Calculated properties

We ran PBEsol ΔSCF on r2SCAN geometries on the Sn_Y defect in cubic Y2O3 (charge +1, on the Y site with 6 O at 2.28 Å, atom: Y with 6 O at 2.24 to 2.38 Å, 3.5 Å from the defect) (remark: such values missed their lab check, which had only other elements) and found that its Y 3d binding energy shift with respect to the corresponding site in the pristine bulk is 0.35 eV and its Y 3d core-level binding energy shift relative to the average over Y sites in the perfect crystal is 0.33 eV. When a nearest-neighbor H_i–Y_Zr pair in HfZrO4 (Pc) (polar orthorhombic phase, Hf and Zr in alternate (001) planes, charge 0, atom: Y with 7 O at 2.15 to 2.41 Å and 1 H at 2.42 Å, part of the defect) is calculated with PBEsol ΔSCF on r2SCAN geometries (remark: such values missed their lab check, which had only other elements), the Y 3d XPS chemical shift vs. Y on the Hf site (q = -1) is 0.22 eV. We ran PBEsol ΔSCF on HSE06 geometries on a Y atom (bonded to 6 O at 2.17 to 2.45 Å; 0.3 Å into the amorphous SiO2 from the interface) in a stack of amorphous Y2O3/amorphous SiO2 heterostructure (remark: atoms' shifts narrowly missed their lab check; one small model of the interface; includes this model's interface dipole) and found that its ΔBE(Y 3d) vs. the amorphous Y2O3 interior mean is 0.66 eV, its initial-state component of the yttrium 3d chemical shift from the mean peak position inside the amorphous Y2O3 is 0.28 eV and its Y 3d binding-energy shift due to final-state effects (reference: average line inside the amorphous Y2O3 film) is 0.38 eV. When Y on Hf's site next to interstitial H in monoclinic HfO2 (P21/c) (charge 0, atom: Y with 7 O at 2.15 to 2.35 Å and 1 H at 2.71 Å, part of the defect) is calculated with r2SCAN ΔSCF (remark: such values missed their lab check, which had only other elements), the Y 3d XPS chemical shift vs. Y on the Hf site (q = -1) is 0.44 eV, the initial-state term of ΔE_B(Y 3d) (reference: Y on the Hf site, defect charge -1) is 0.42 eV and the final-state screening term in ΔE_B(Y 3d) relative to Y_Hf(q = -1) is 0.02 eV.